## Mg4Rh7Ge6 [Im-3m]
DFT-r2SCAN results
incompressibility: 146 GPa